Formula & Symmetry & Functional & Threshold energy for strong absorption (10 per micrometer) [eV] & Spectral reflectance at 589 nm [%] & Index of refraction at 589 nm & Extinction coefficient κ (λ = 589 nm) & Index of refraction at 193 nm & Extinction coefficient κ (λ = 193 nm) \\
\hline
rhombohedral TaRbF$_6$ & R$\bar{3}$m & DD-r2SCANH & 12.67 & 2.463 & 1.372 & 0.000 & 1.413 & 0.000 \\